Computed values

amorphous indium gallium zinc oxide with an atomic ratio of In:Ga:Zn = 1:1:2, O atom (bonded to 1 In, 1 Ga and 2 Zn; 3.32 Å from the defect) at interstitial H (charge +1; as a hydroxyl; nearest metals Zn at 2.5 Å, Zn at 2.6 Å, In at 2.7 Å, In at 2.8 Å and Ga at 2.9 Å); LAK on r2SCAN geometries (remark: such values missed their lab check; a learned potential made the glass; includes a lasting rearrangement of the glass); C_Q(¹⁷O): -2.82 MHz